Calculated properties

Task: estimate the HSE06-D3(BJ) on r²SCAN+rVV10 geometries result for one S atom on free-standing monolayer h-BN with a single B vacancy (remark: r2SCAN+rVV10 missed the one such barrier measured; only between two bound sites, not for getting free; leaving the opening costs more; partly strain, at r2SCAN+rVV10's lattice constant).
Answer: penetration barrier through the sheet from the landing site 2.65 eV

Task: estimate the LAK on r²SCAN geometries result for an O atom (bonded to 3 In and 1 Zn at 2.08 to 2.24 Å) in amorphous indium gallium zinc oxide with an atomic ratio of In:Ga:Zn = 1:3:6 (pristine, quenched model 7) (remark: such values missed their lab check; a learned potential made the glass).
Answer: ¹⁷O C_Q -2.81 MHz